Computed values

gallium arsenide–In0.0625Ga0.9375As0.75P0.25 heterointerface on a (001) GaAs substrate
functional: HSE06 with spin–orbit coupling
electron barrier from the first layer into the second: 0.051 eV
hole barrier from the first layer into the second: 0.075 eV
calculated first layer's gap: 1.304 eV
calculated second layer's gap: 1.430 eV

barium fluoride (111) deposited on gold(111)
functional: r²SCAN+rVV10
remark: this method missed its lab check
electronic permittivity of the film along the normal: 2.30